Simulation summary

HSE06 predicts that a nitrogen dopant on a boron site (6-fold site) in Ru2B3 (ruthenium boride) in P63/mmc, hexagonal (on 1 of 24 sublattice sites) has a density of states within about 0.4 eV of the Fermi level of 0.149 states/eV per atom. RS-DDH gives CsBe2I5 (cesium beryllium iodide) in C2, monoclinic a computed widest gap near the Fermi level of 6.118 eV and a computed gap between filled and empty levels of 6.118 eV. AM05 gives the (10-10) surface of Sr2CaAg6 in P6/mmm (14.1 Å film) a computed band gap of 0.00 eV. r2SCAN gives Sr2Zr2Sb2OF2 in I4/mmm, tetragonal a formation energy of -2.53 eV per atom. HSE06 gives the (110) surface of NiAu4Cu5 in P4/mmm (8.2 Å film) (remark: doubtful: it includes the strain energy of another functional's geometry) a surface energy of 1.24 J/m². optPBE-vdW predicts that plutonium(III) bromide in Cmcm, orthorhombic (remark: doubtful) has a density of states within about 0.2 eV of the Fermi level of 1.708 states/eV per atom and a spin polarisation near the Fermi level of 100 %. PBEsol gives an ordered Ga0.5Al0.5Bi(11-20) slab in R3m, rhombohedral (film thickness 9.0 Å) an electron affinity of 3.85 eV. MGGAC gives the Ru-Fe-Ga compound RuFe2Ga in F-43m, cubic a density of states within about 0.4 eV of the Fermi level of 0.725 states/eV per atom, a spin polarisation near the Fermi level of -54.48 % and a largest spin moment on one atom of 2.917 μB. HSE06 gives the (110) face of Ti-Nb-V-Ir compound TiNbVIr in F-43m, cubic (film thickness 6.5 Å) a work function of 4.50 eV. HISS gives a two-dimensional (2D) nanosheet of C2N2H5Cl in Cmc21, orthorhombic (2-layer stack) a computed smallest direct gap of 6.484 eV. HSE06 predicts that the (11-20) face of Sc2InS (scandium indium sulfide) in R3m, rhombohedral (film thickness 5.3 Å) has a work function of 3.31 eV. MS-B86bl predicts that a neutral missing nickel atom (site 2 of 4) in HfNi9Si2 (hafnium nickel silicide) in P4/mmm, tetragonal (48-atom supercell, referenced to the pure elements) (remark: doubtful: it includes the strain energy of another functional's geometry) has a formation energy of 1.79 eV. PBEsol predicts that a neutral missing aluminum atom (site 1 of 5) in ordered AlAs0.4Sb0.6 in R3m, rhombohedral (40-atom host supercell) (remark: doubtful) has a net spin moment of the cell of 0.482 μB and a largest spin moment on one atom of 0.058 μB. HSEsol gives a Ba2CN2Br2(010) slab in C2/m, monoclinic (film thickness 6.9 Å) a computed smallest direct gap of 3.900 eV. PET-OMAD-S (machine-learned potential) gives the Ti-Ir compound Ti3Ir in Fm-3m, cubic a formation energy of -0.51 eV per atom. r2SCAN gives Sb substituting for Ge (site 2 of 2) in SnGe3O8 in C2 (1 in 6) a substitution energy of 2.33 eV. HSE06 predicts that Ga5SiP2As3Sb in P1, triclinic (close dopant pair) has a computed widest gap near the Fermi level of 0.681 eV and a computed gap between filled and empty levels of 0.000 eV. r2SCAN+D3(BJ) gives a two-dimensional (2D) nanosheet of ordered InSe0.75S0.25 in P2/m, monoclinic (1L nanosheet) (remark: doubtful) an ionization potential of 6.36 eV. PBEsol predicts that In substituting for Al (5-fold site) in La2CuGa4Al3 in C222 (1 in 9) has a density of states within about 0.4 eV of the Fermi level of 0.324 states/eV per atom. LDA predicts that the (100) face of W-Pt-Ni compound WPt2Ni in I4/mmm, tetragonal (film thickness 5.7 Å) (remark: doubtful: it includes the strain energy of another functional's geometry) has a surface energy of 3.40 J/m². LDA predicts that the Mo-W-Pd-Pt compound Mo2W2PdPt7 in Pmm2, orthorhombic (remark: doubtful: it includes the strain energy of another functional's geometry) has a formation energy of -0.36 eV per atom. r2SCAN predicts that the (100) face of SrAl2Te4 (strontium aluminum telluride) in I422, tetragonal (film thickness 4.1 Å) has an electron affinity of 3.05 eV. PBEsol gives a neutral missing barium atom in double perovskite Ba2MgUO6 (40-atom host supercell) a mean outward shift of the defect site's first shell of neighbours of 0.121 Å and a largest shift of a host atom of 0.121 Å. HSE06 predicts that a film, in (110) orientation, of Mn-Co-Pt-Ga compound MnCoPtGa (around 8 angstroms thick, outermost cobalt swapped out for iron) has a work function of 4.54 eV.